Simulation summary

PET-OMAD-S (machine-learned potential) run on ordered In0.5Ga0.5Sb (11-20) surface (space group P3m1), 8.9 Å film finished: γ_surf = 0.39 J m-2
PBE+D3(BJ) run on In2Ga3P5 (space group Imm2), (100) surface, 6.0 Å film (remark: doubtful: it includes the strain energy of another functional's geometry) finished: γ_surf = 0.94 J m-2
PET-MAD-S 1.6 (machine-learned potential) run on Al3CuPt (11-20) surface (space group P3m1), 4.2 Å film finished: γ_surf = 1.44 J m-2
PBE+D3 run on Cs3HBr2 (11-20) surface (space group P-6m2), 9.8 Å film (remark: doubtful: it includes the strain energy of another functional's geometry) finished: γ_surf = 0.25 J m-2
MACE-MPA-0 (machine-learned potential) run on CdZn3O4 (space group P3m1), (11-20) surface, 8.2 Å film finished: γ_surf = 0.71 J m-2
EAM (force field) run on Co (space group Fm-3m), (110) surface, 15.0 Å film finished: γ_surf = 2.60 J m-2 [measured: Co (Fm-3m): mean surface energy = 1.95 J/m² (solid at melting point)]
PBE run on Rh (3 1 1) surface (space group Fm-3m), 4.6 Å film (remark: doubtful: it includes the strain energy of another functional's geometry) finished: γ_surf = 2.45 J m-2
PET-MAD-S 1.6 (machine-learned potential) run on Al2Ga2C3 (11-20) surface (space group R-3m), 8.4 Å film finished: γ_surf = 1.86 J m-2
PBEsol run on AlBN2 (11-20) surface (space group R3m), 5.7 Å film finished: γ_surf = 0.97 J m-2
r²SCAN+D4 run on Be4CdS3Se2 (11-20) surface (space group R3m), 7.2 Å film (remark: doubtful: it includes the strain energy of another functional's geometry) finished: γ_surf = 0.47 J m-2
PBEsol run on PdPtGeSi (0 1 0) surface (space group Pmc21), 18.3 Å film finished: γ_surf = 1.76 J m-2
PBEsol run on InAlPAs (space group Pm), (010) surface, 10.2 Å film finished: γ_surf = 0.70 J m-2
r²SCAN+D3(BJ) run on rock salt MgS (1 1 0) surface, 9.2 Å film (remark: doubtful: it includes the strain energy of another functional's geometry) finished: γ_surf = 1.28 J m-2
PET-OMAD-S (machine-learned potential) run on InGaAl2N4 (space group I-4), (100) surface, 11.3 Å film finished: γ_surf = 2.50 J m-2
rSCAN run on SnSi2C3 (space group Imm2), (100) surface, 9.7 Å film (remark: doubtful: it includes the strain energy of another functional's geometry) finished: γ_surf = 2.47 J m-2
LDA run on PtRu2 (0 0 1) surface (space group Immm), 4.1 Å film (remark: doubtful: it includes the strain energy of another functional's geometry) finished: γ_surf = 3.71 J m-2
PET-OMat-S (machine-learned potential) run on rock-salt YSb (space group Fm-3m), (110) surface, 13.0 Å film finished: γ_surf = 1.00 J m-2
r²SCAN run on MnNaP (1 0 0) surface (space group P4/nmm), 5.6 Å film (remark: doubtful: it includes the strain energy of another functional's geometry) finished: γ_surf = 0.83 J m-2
LDA run on Pt3Se4Te2 (0 1 0) surface (space group C2/m), 5.8 Å film (remark: doubtful: it includes the strain energy of another functional's geometry) finished: γ_surf = 0.99 J m-2
PET-OMat-S (machine-learned potential) run on NiPd2IrGe2 (0 0 1) surface (space group P-4m2), 19.1 Å film finished: γ_surf = 1.08 J m-2
r²SCAN run on FeSi-type OsSi (space group P213), (001) surface, 4.8 Å film finished: γ_surf = 2.67 J m-2
LDA run on ZnSrBaAs2 (11-20) surface (space group P3m1), 8.7 Å film (remark: doubtful: it includes the strain energy of another functional's geometry) finished: γ_surf = 0.57 J m-2
PBEsol run on Ag3Zn (0001) surface (space group P63/mmc), 6.9 Å film finished: γ_surf = 0.97 J m-2
PBE run on Cu5Ni (1 1 0) surface (space group C2/m), 9.8 Å film finished: γ_surf = 1.65 J m-2
r²SCAN run on ZnNa6Ge2 (0 1 0) surface (space group C2/m), 7.8 Å film finished: γ_surf = 0.52 J m-2
PBEsol run on TiS2 (1 1 0) surface (space group I-42d), 7.6 Å film (remark: doubtful: the cells may differ in a second way, such as a distortion that only some of them made, so their differences needn't come from the stated change) finished: γ_surf = -0.18 J m-2
PET-OMat-S (machine-learned potential) run on CoPdSi2 (space group P21/m), (010) surface, 6.6 Å film finished: γ_surf = 1.69 J m-2
PBE run on MoW2 (0 1 0) surface (space group Fmmm), 8.9 Å film (remark: doubtful: it includes the strain energy of another functional's geometry) finished: γ_surf = 3.11 J m-2
r²SCAN run on Al3ZnC3 (11-20) surface (space group R3m), 6.8 Å film (remark: doubtful: it includes the strain energy of another functional's geometry) finished: γ_surf = 1.94 J m-2
PBEsol run on ReSi (0 0 1) surface (space group P213), 9.5 Å film finished: γ_surf = 2.69 J m-2
SevenNet-0 (machine-learned potential) run on CdPbSeTe (11-20) surface (space group R3m), 4.4 Å film finished: γ_surf = 0.09 J m-2
rev-vdW-DF2 run on Sn2Ge4Se3Te3 (0 1 0) surface (space group Cm), 12.5 Å film (remark: doubtful: it includes the strain energy of another functional's geometry) finished: γ_surf = 0.39 J m-2